Computed values

Compound, Space group, Case, Method, Result
ScInAl2N4, Pm, +1.5% biaxial strain in the (100) plane, PBEsol, distance from Sc to its farthest first-shell neighbor 2.155 angstrom; relative change in the (100) interplanar spacing -1.823 %
ScNbGe₂, "Pmn2₁, no. 31", +1.5% biaxial strain parallel to (100), PBE, distance from Sc to its farthest first-shell neighbor 3.130 angstrom; relative change in the (100) interplanar spacing -1.273 %
Y₂Sc₃N₅, "C2/m, no. 12", +0.75% biaxial strain parallel to (001), PBE, distance from Sc to its farthest first-shell neighbor 2.368 angstrom; relative change in the (001) interplanar spacing -0.377 %
ordered Sc₀.₈₇₅Al₀.₁₂₅N, "C2/m, no. 12", +2.4% [100] uniaxial strain, PBEsol, distance from Sc to its farthest first-shell neighbor 2.317 angstrom; strain averaged over the two transverse directions -0.499 %
ordered Sc₀.₈₇₅In₀.₁₂₅N, "C2/m, no. 12", +2.25% [010] uniaxial strain, PBE, distance from Sc to its farthest first-shell neighbor 2.322 angstrom; strain averaged over the two transverse directions -0.509 %
MgScGe2, Amm2, -0.8% biaxial strain in the (001) plane, PBEsol, distance from Sc to its farthest first-shell neighbor 2.998 angstrom; relative change in the (001) interplanar spacing 0.378 %
ScVSiGe, "Pmc2₁, no. 26", -1.6% biaxial strain parallel to (100), PBEsol, distance from Sc to its farthest first-shell neighbor 2.805 angstrom; relative change in the (100) interplanar spacing 1.443 %
ordered Sc₀.₇₅In₀.₂₅N, "C2/m, no. 12", -0.5% biaxial strain parallel to (001), PBEsol, distance from Sc to its farthest first-shell neighbor 2.283 angstrom; relative change in the (001) interplanar spacing 0.272 %
ScAlO3, C2/m, -1.6% biaxial strain in the (001) plane, PBEsol, distance from Sc to its farthest first-shell neighbor 2.155 angstrom; relative change in the (001) interplanar spacing 1.032 %
YSc₆InN₈, "Cmmm, no. 65", +3% biaxial strain parallel to (001), PBE, distance from Sc to its farthest first-shell neighbor 2.374 angstrom; relative change in the (001) interplanar spacing -1.351 %
Sc₂AlGaO₆, "Cm, no. 8", P = 8 GPa, PBEsol, distance from Sc to its farthest first-shell neighbor 2.194 angstrom; ΔV/V0 -4.601 %
Sc₂Au₂O₃Se₃, "C2, no. 5", -0.5% [100] uniaxial strain, PBEsol, distance from Sc to its farthest first-shell neighbor 1.943 angstrom; strain averaged over the two transverse directions 0.263 %
YScGaN3, Imm2, at 5 GPa, PBEsol, distance from Sc to its farthest first-shell neighbor 2.314 angstrom; ΔV/V0 -2.478 %
ScPb₂TaO₆, "Pmm2, no. 25", -, PBE, distance from Sc to its farthest first-shell neighbor 2.273 angstrom
Sc3TaO7, C2221, +0.8% biaxial strain in the (010) plane, PBEsol, distance from Sc to its farthest first-shell neighbor 2.383 angstrom; relative change in the (010) interplanar spacing -0.436 %
ordered Sc₀.₇₅Al₀.₂₅N, "Cmmm, no. 65", -, LDA, distance from Sc to its farthest first-shell neighbor 2.229 angstrom
Mg2ScTa, Pmm2, +0.8% biaxial strain in the (001) plane, PBEsol, distance from Sc to its farthest first-shell neighbor 3.186 angstrom; relative change in the (001) interplanar spacing -0.848 %
ScTaO₄ (scandium orthotantalate), "Cmc2₁, no. 36", -1.5% [010] uniaxial strain, r2SCAN, distance from Sc to its farthest first-shell neighbor 2.545 angstrom; strain averaged over the two transverse directions 0.372 %